Computed values

formula & symmetry & theory & E_b (indirect exciton, incl. ionic screening) [eV] & ground-state exciton binding energy including lattice screening [eV] & lowest-exciton radius r_exc including lattice polarization [Å] & fraction of the lowest exciton's binding energy lost to lattice screening [%] & phonon energy at which the cumulative ionic screening reaches 90% of its total [meV] \\
\hline
In2Se3 & R3m & r2SCAN+rVV10 & 0.0097 & 0.0097 & 57.9 & 54 & 32 \\